According to MS2, trigonal Ru2PtAg (space group P3m1) (under biaxial strain of +3% in the (0001) plane) has a N(E) within ~0.4 eV of E_F of 0.749 states/eV per atom. At the r2SCAN level, Li2Pd2PtSN8 (space group C2/m) shows a N(E) within ~0.4 eV of E_F of 0.545 states/eV per atom. According to LAK, trigonal Ta3Nb3V2N8 (space group P3m1) (under biaxial strain of -2.4% in the (0001) plane) has a N(E) within ~0.4 eV of E_F of 0.069 states/eV per atom. According to RPBE, orthorhombic ZrVP (space group Pnma) has a N(E) within ~0.4 eV of E_F of 0.515 states/eV per atom. According to LDA, tetragonal MgTi11Si8 (space group P4/m) (under biaxial strain of +1.6% in the (001) plane) has a N(E) within ~0.4 eV of E_F of 0.745 states/eV per atom. According to PBE+D3(BJ), hexagonal WMo2VSe8 (space group P-6m2) (under biaxial strain of +1.5% in the (0001) plane) has a N(E) within ~0.4 eV of E_F of 0.164 states/eV per atom, a spin polarization near the Fermi level of -25.74 % and a maximum site-projected spin moment of 0.820 Bohr magnetons. According to r2SCAN, trigonal Ti3Mo3Al2C4 (space group P3m1) has a N(E) within ~0.4 eV of E_F of 0.408 states/eV per atom. At the PBE level, RbNbF3 (space group Pm-3m) (remark: doubtful: a missing or small moment may come from starting with too little spin, or none) shows a N(E) within ~0.4 eV of E_F of 1.006 states/eV per atom, a C11 of 118.3 GPa, a C12 of 48.98 GPa and a C44 of -0.59 GPa. At the PBE level, orthorhombic WTiO4 (space group Pnc2) (under uniaxial strain of -0.8% in the [100] direction) shows a N(E) within ~0.4 eV of E_F of 0.640 states/eV per atom, an energy difference ΔE with respect to the unstrained lattice of 0.437 meV atom⁻¹ and a uniaxial tensile stress (negative in compression) of -1.905 GPa. According to rev-vdW-DF2, orthorhombic AgAu3C8 (space group Amm2) has a N(E) within ~0.4 eV of E_F of 0.404 states/eV per atom. According to r2SCAN, C14 ScFe2 (space group P63/mmc) has a N(E) within ~0.4 eV of E_F of 0.568 states/eV per atom, a spin polarization near the Fermi level of -20.04 % and a maximum site-projected spin moment of 2.202 Bohr magnetons. According to r2SCAN, tetragonal NbWCr2N2 (space group P4/nmm) (+1.5% biaxial (100) strain at constant perpendicular cell length) has a N(E) within ~0.4 eV of E_F of 0.399 states/eV per atom, an energy difference ΔE with respect to the unstrained lattice of 10.45 meV atom⁻¹ and an average in-plane stress (tensile positive) of 9.912 GPa.